formula	system	method	remark	ΔE(molecule → 2 OH) [eV]
one extra H2O molecule (intact or dissociated into two OH groups) in amorphous In-Ga-Zn-O (In:Ga:Zn = 1:4:1)	at a site beside a void where it rests at charge 0 as two hydroxyls, with O bonded to Ga at 1.84 Å, Zn at 2.09 Å, and O bonded to In at 2.21 Å, In at 2.26 Å, In at 2.44 Å	HSE06 (relaxed in HSE06)	a learned potential made the glass; not checked against measurements, and a related check on crystals missed; one site in one model	-0.91
one extra H2O molecule (intact or dissociated into two OH groups) in a-InGaZnO₄ (cooling rate 3 K/ps)	at a site beside a void where it rests at charge 0 as two hydroxyls, with O bonded to In at 2.20 Å, In at 2.29 Å, In at 2.44 Å, and O bonded to Ga at 1.91 Å, Zn at 1.98 Å	HSE06	a learned potential made the glass; not checked against measurements, and a related check on crystals missed; one site in one model	-0.50
one added water molecule (whole or as two hydroxyls) in amorphous Ga-Zn oxide (Ga:Zn = 1:5)	mean over sites beside voids	HSE06	a learned potential made the glass; not checked against measurements, and a related check on crystals missed	-0.72
one extra H2O molecule (intact or dissociated into two OH groups) in amorphous In-Ga-Zn-O (In:Ga:Zn = 3:2:1)	at a site beside a void where it rests at charge 0 as two hydroxyls, with O bonded to Ga at 1.92 Å, In at 2.19 Å, In at 2.40 Å, and O bonded to In at 2.07 Å, In at 2.13 Å	HSE06 (relaxed in HSE06)	a learned potential made the glass; not checked against measurements, and a related check on crystals missed; one site in one model	-0.54
one extra H2O molecule (intact or dissociated into two OH groups) in amorphous In-Ga-Zn-O (In:Ga:Zn = 1:3:2)	at a site beside a void where it rests at charge 0 as two hydroxyls, with O bonded to Zn at 1.94 Å, In at 2.14 Å, Zn at 2.39 Å, and O bonded to Zn at 2.04 Å, In at 2.18 Å, In at 2.42 Å	HSE06	a learned potential made the glass; not checked against measurements, and a related check on crystals missed; one site in one model	-0.42
one added water molecule (whole or as two hydroxyls) in amorphous In-Ga-Zn oxide (In:Ga:Zn = 1:1:2)	at a site beside a void where it rests at charge 0 as two hydroxyls, with O bonded to Zn at 1.94 Å, Zn at 2.00 Å, In at 2.35 Å, and O bonded to Zn at 2.05 Å, In at 2.21 Å	HSE06 (relaxed in HSE06)	a learned potential made the glass; not checked against measurements, and a related check on crystals missed; one site in one model; includes a lasting rearrangement of the glass	-0.97
one extra H2O molecule (intact or dissociated into two OH groups) in amorphous In-Ga-Zn-O (In:Ga:Zn = 2:3:1)	at a site beside a void where it rests at charge 0 as two hydroxyls, with O bonded to In at 2.09 Å, In at 2.21 Å, and O bonded to Zn at 1.94 Å, In at 2.14 Å	HISS	a learned potential made the glass; not checked against measurements, and a related check on crystals missed; one site in one model	-0.79
one extra H2O molecule (intact or dissociated into two OH groups) in amorphous In-Ga-Zn-O (In:Ga:Zn = 2:1:3)	at a site beside a void where it rests at charge 0 as two hydroxyls, with O bonded to Zn at 2.08 Å, In at 2.20 Å, In at 2.30 Å, and O bonded to Zn at 2.00 Å, Zn at 2.01 Å, Zn at 2.31 Å	DD-PBE0	a learned potential made the glass; not checked against measurements, and a related check on crystals missed; one site in one model; includes a lasting rearrangement of the glass	-0.48
one added water molecule (whole or as two hydroxyls) in amorphous In-Ga oxide (In:Ga = 2:1)	at a site beside a void where it rests at charge 0 as a whole molecule, with O bonded to In at 2.39 Å	DD-PBE0	a learned potential made the glass; not checked against measurements, and a related check on crystals missed; one site in one model	0.02
one extra H2O molecule (intact or dissociated into two OH groups) in amorphous In-Ga-Zn-O (In:Ga:Zn = 1:3:6)	at a site beside a void where it rests at charge 0 as two hydroxyls, with O bonded to Ga at 1.86 Å, Ga at 1.90 Å, and O bonded to Zn at 1.97 Å, Zn at 2.04 Å, Zn at 2.07 Å	HSE06	a learned potential made the glass; not checked against measurements, and a related check on crystals missed; one site in one model	-1.10
single water molecule introduced into a-Ga₂O₃ (remaining whole or reacting to form two -OH groups)	at a site beside a void where it rests at charge 0 as a whole molecule, with O bonded to Ga at 2.20 Å	HSE06 (relaxed in HSE06)	a learned potential made the glass; not checked against measurements, and a related check on crystals missed; one site in one model	0.13
one added water molecule (whole or as two hydroxyls) in amorphous In-Zn oxide (In:Zn = 1:2)	at a site beside a void where it rests at charge 0 as two hydroxyls, with O bonded to Zn at 1.95 Å, In at 2.19 Å, Zn at 2.29 Å, and O bonded to Zn at 1.96 Å, Zn at 1.98 Å, Zn at 2.46 Å	HISS	a learned potential made the glass; not checked against measurements, and a related check on crystals missed; one site in one model	-1.32
one added water molecule (whole or as two hydroxyls) in amorphous Ga-Zn oxide (Ga:Zn = 1:1)	at a site beside a void where it rests at charge 0 as two hydroxyls, with O bonded to Ga at 1.85 Å, Zn at 1.99 Å, Zn at 2.49 Å, and O bonded to Ga at 1.98 Å, Zn at 2.01 Å, Zn at 2.09 Å	HSE06 (relaxed in HSE06)	a learned potential made the glass; not checked against measurements, and a related check on crystals missed; one site in one model; includes a lasting rearrangement of the glass	-0.26
one added water molecule (whole or as two hydroxyls) in amorphous In-Ga oxide (In:Ga = 3:1)	mean over sites beside voids	HSE06 (relaxed in HSE06)	a learned potential made the glass; not checked against measurements, and a related check on crystals missed	-0.65
one added water molecule (whole or as two hydroxyls) in amorphous Ga-Zn oxide (Ga:Zn = 2:1)	at a site beside a void where it rests at charge 0 as a whole molecule, with O bonded to Zn at 2.14 Å	r2SCAN	a learned potential made the glass; not checked against measurements, and a related check on crystals missed; one site in one model; includes a lasting rearrangement of the glass	0.06
one extra H2O molecule (intact or dissociated into two OH groups) in amorphous In-Ga-Zn-O (In:Ga:Zn = 10:1:1)	at a site beside a void where it rests at charge 0 as two hydroxyls, with O bonded to In at 2.18 Å, In at 2.29 Å, In at 2.45 Å, and O bonded to Zn at 2.07 Å, In at 2.29 Å, In at 2.44 Å	HSE06	a learned potential made the glass; not checked against measurements, and a related check on crystals missed; one site in one model; includes a lasting rearrangement of the glass	-0.75